Task: estimate the optB88-vdW//r2SCAN+rVV10 result for the reaction BuSH → SBu* + H* (by S-H scission, opening one of the surface's Si-O bonds; BuSH = butanethiol) on (101) face of α-cristobalite (SiO2) bearing 4.9 OCH3 groups per square nanometer (surface cell area 1.63 nm²) (remark: not checked against measurements).
Answer: reaction energy with the products still adsorbed and the surface annealed, referenced to the separated reactants 0.96 eV

Q: What does rev-vdW-DF2 give for the cleavage of Si(CH3)(OC(CH3)(CHC(CH3)(O))) adsorbed on Mo(110) into surface-bound SiOC(CH3)(CHC(CH3)(O)) and CH3 fragments (remark: not checked against measurements)?
A: The ΔE_rxn (species adsorbed separately) is 0.22 eV.

Q: What does optB88-vdW//r2SCAN+rVV10 give for the reaction O-H* + HfCp2Me2 → O-Hf(C5H5)Me2* + CpH (HfCp2Me2 = bis(cyclopentadienyl)dimethylhafnium) at a full inhibitor layer of (dimethylamino)trimethylsilane (bound by SiMe3(NMe2) + H* → SiC3H9* + C2H7N; 2.5 per nm²) on amorphous HfO2 film surface with an areal OH density of 6.7/nm² (surface cell area 1.19 nm²) (remark: not checked against measurements; one patch of a glass that a learned potential made)?
A: The reaction energy with the products still adsorbed, referenced to the separated reactants is 0.36 eV and the reaction energy from the separated reactants to the separated products is 0.76 eV.

Task: estimate the rev-vdW-DF2 result for dissociation of adsorbed cyclo[C(CHCH2)CHCHCHCH] into cyclo[C(CHCH)CHCHCHCH]* and H* on Ir(211) (remark: not checked against measurements).
Answer: ΔE_rxn (species adsorbed separately) 0.08 eV